* K2PdCd2Cl8 in C2/m: PBEsol mean distance from the Cd site to its 2 nearest neighbours 2.455 Å